Computed values

Nb2NiRuSn2 [I-42d], Ru vacancy by HSE06 hybrid DFT -> ε(2+/+) − Ev 0.54 eV, Ec − ε(2+/+) 0.03 eV, ε(+/0) − Ev 0.57 eV, Ec − ε(+/0) 0.00 eV
wurtzite GaN, lanthanum atom occupying a gallium lattice site (La_Ga) by DD-RSH-CAM -> ε(+/0) − Ev 0.60 eV, Ec − ε(+/0) 3.03 eV
alpha-PbO, Tb-on-Pb substitution by HSE06 hybrid DFT (remark: further charges may be stable; 4f levels left out) -> ε(+/0) − Ev 1.94 eV, Ec − ε(+/0) 0.02 eV
monoclinic Ag₂CdSiSe₃S [No. 8], nitrogen atom occupying a sulfur lattice site (N_S) by r2SCAN+rVV10 with HSE06 band edges -> ε(0/-) − Ev 0.11 eV, Ec − ε(0/-) 1.41 eV
beta-Si3N4 [P63/m], As on Si's site by HSE06 hybrid DFT -> ε(+/-) − Ev 3.15 eV, Ec − ε(+/-) 2.61 eV, ε(-/3-) − Ev 4.93 eV, Ec − ε(-/3-) 0.84 eV
hexagonal CaCuP [No. 194], interstitial phosphorus (Pᵢ) by r2SCAN with HSE06 band edges (remark: further charges may be stable) -> ε(0/-) − Ev 0.01 eV, Ec − ε(0/-) 0.40 eV
orthorhombic Mg₂VN₃ [No. 36], interstitial nitrogen (Nᵢ) by HSE06 hybrid DFT -> ε(+/0) − Ev 0.84 eV, Ec − ε(+/0) 2.21 eV, ε(0/-) − Ev 2.54 eV, Ec − ε(0/-) 0.52 eV
monoclinic Cd(HF)(AsF₆)₂ [No. 14], interstitial hydrogen (Hᵢ) by HSE06 hybrid DFT -> ε(+/-) − Ev 4.79 eV, Ec − ε(+/-) 2.20 eV
molybdenite (MoS₂) [No. 194], bismuth atom occupying a sulfur lattice site (Bi_S) by r2SCAN+rVV10 with HSE06 band edges -> ε(0/-) − Ev 0.33 eV, Ec − ε(0/-) 1.15 eV
triclinic TlRe₃Se₄Cl₂ [No. 2], hydrogen at an interstitial site (Hᵢ) by r2SCAN+rVV10 with HSE06 band edges -> ε(+/-) − Ev 1.33 eV, Ec − ε(+/-) 0.86 eV
2H-GaP, magnesium atom occupying a gallium lattice site (Mg_Ga) by DD-RSH-CAM -> ε(0/-) − Ev 0.06 eV, Ec − ε(0/-) 2.23 eV; vs experimental value: GaP (F-43m): defect level above the valence band = 0.06 eV (for Mg, acceptor), defect level above the valence band = 60 meV (for Mg, acceptor, Ga site)
tetragonal Ca₄AsPO [No. 107], sulfur atom occupying a phosphorus lattice site (S_P) by DD-RSH-CAM -> ε(+/0) − Ev 2.34 eV, Ec − ε(+/0) 0.00 eV
hexagonal CaAgBi [No. 186], tellurium atom occupying a bismuth lattice site (Te_Bi) by HSE06 hybrid DFT -> ε(+/0) − Ev 0.13 eV, Ec − ε(+/0) 0.00 eV
orthorhombic ordered In₀.₅Ga₀.₅N [No. 26], nitrogen vacancy (V_N), Wyckoff site 2b, x = 0.5, y = 0.36, z = 0.14 by r2SCAN with HSE06 band edges (remark: further charges may be stable) -> ε(+/0) − Ev 1.57 eV, Ec − ε(+/0) 0.01 eV
alpha-P₃N₅ [No. 15], hydrogen at an interstitial site (Hᵢ) by r2SCAN with HSE06 band edges -> ε(+/-) − Ev 2.52 eV, Ec − ε(+/-) 2.54 eV
triclinic Sc₁₁Nb₃O₂₄ [No. 1], interstitial oxygen (Oᵢ) by r2SCAN with HSE06 band edges -> ε(2+/+) − Ev 0.47 eV, Ec − ε(2+/+) 4.33 eV, ε(+/0) − Ev 1.19 eV, Ec − ε(+/0) 3.61 eV, ε(0/2-) − Ev 1.70 eV, Ec − ε(0/2-) 3.10 eV
Pb2NbO2(SeO3)2Cl [P21], S on Cl's site by r2SCAN with HSE06 band edges (remark: further charges may be stable) -> ε(3+/0) − Ev 1.46 eV, Ec − ε(3+/0) 2.13 eV, ε(0/-) − Ev 1.51 eV, Ec − ε(0/-) 2.09 eV
monoclinic MgAu₂F₈ [No. 14], fluorine vacancy (V_F), 4e Wyckoff site, (x, y, z) = (0.43, 0.7, 0.28) by r2SCAN with HSE06 band edges -> ε(+/0) − Ev 1.40 eV, Ec − ε(+/0) 2.78 eV, ε(0/-) − Ev 3.71 eV, Ec − ε(0/-) 0.47 eV
orthorhombic NaRhZrO₄ [No. 74], antisite rhodium on the sodium sublattice (Rh_Na) by r2SCAN with HSE06 band edges (remark: further charges may be stable) -> ε(2-/4-) − Ev 2.56 eV, Ec − ε(2-/4-) 0.52 eV
rhombohedral Sb₂Te₂S [No. 166], nitrogen atom occupying a sulfur lattice site (N_S) by HSE06 hybrid DFT -> ε(0/-) − Ev 0.00 eV, Ec − ε(0/-) 0.46 eV
orthorhombic BeSnAsP [No. 24], carbon atom occupying an arsenic lattice site (C_As) by HSE06 hybrid DFT -> ε(0/-) − Ev 0.03 eV, Ec − ε(0/-) 1.35 eV
monoclinic ordered In₀.₁₂₅Ga₀.₈₇₅N [No. 8], antisite nitrogen on the indium sublattice (N_In) by r2SCAN with HSE06 band edges -> ε(2+/+) − Ev 0.62 eV, Ec − ε(2+/+) 2.07 eV, ε(+/0) − Ev 1.90 eV, Ec − ε(+/0) 0.79 eV
rhombohedral ZnInGaO₄ [No. 160], bismuth atom occupying an indium lattice site (Bi_In) by r2SCAN with HSE06 band edges (remark: further charges may be stable) -> ε(2+/+) − Ev 1.42 eV, Ec − ε(2+/+) 1.59 eV, ε(+/0) − Ev 1.63 eV, Ec − ε(+/0) 1.38 eV
Ta2Pd3Se8 [Pbam], interstitial Pd by r2SCAN with HSE06 band edges (remark: further charges may be stable) -> ε(+/0) − Ev 0.21 eV, Ec − ε(+/0) 1.02 eV
rhombohedral NaLuS₂ [No. 166], interstitial sodium (Naᵢ) by DD-RSH-CAM -> ε(+/0) − Ev 3.96 eV, Ec − ε(+/0) 0.05 eV
monoclinic ordered CuBSe₀.₅S₁.₅ [No. 5], magnesium atom occupying a copper lattice site (Mg_Cu) by r2SCAN with HSE06 band edges -> ε(+/-) − Ev 2.13 eV, Ec − ε(+/-) 0.44 eV
rhombohedral MgGeTe₂ [No. 166], tellurium vacancy (V_Te) by r2SCAN+rVV10 with HSE06 band edges (remark: further charges may be stable) -> ε(2+/0) − Ev 0.46 eV, Ec − ε(2+/0) 0.17 eV
Hg3BeTe4 [I-42m], Hg vacancy, site 2a at 0 0 0 by r2SCAN+rVV10 with HSE06 band edges -> ε(0/-) − Ev 0.02 eV, Ec − ε(0/-) 0.85 eV, ε(-/2-) − Ev 0.07 eV, Ec − ε(-/2-) 0.79 eV
hexagonal Y2O2S [P-3m1], N on O's site by HSE06 hybrid DFT -> ε(2+/+) − Ev 0.77 eV, Ec − ε(2+/+) 3.37 eV, ε(+/0) − Ev 0.89 eV, Ec − ε(+/0) 3.25 eV, ε(0/-) − Ev 1.13 eV, Ec − ε(0/-) 3.01 eV
monoclinic Ca₃Si₈P₁₄ [No. 14], oxygen atom occupying a phosphorus lattice site (O_P), 4e Wyckoff site, (x, y, z) = (0.41, 0.1, 0.29) by r2SCAN with HSE06 band edges -> ε(+/-) − Ev 0.46 eV, Ec − ε(+/-) 1.06 eV
LSO (Lu₂SiO₅), oxygen vacancy (V_O), crystallographic site 8f, atomic coordinates (0.09, 0.49, 0.14) by HSE06 hybrid DFT (remark: further charges may be stable) -> ε(2+/0) − Ev 3.60 eV, Ec − ε(2+/0) 2.65 eV
bixbyite Y₂O₃, pair made of a zirconium atom occupying an yttrium lattice site and the yttrium vacancy (Zr_Y–V_Y) by HSE06 hybrid DFT (remark: the host may rearrange around Zr_Y–v_Y(+1)) -> ε(+/2-) − Ev 1.55 eV, Ec − ε(+/2-) 4.11 eV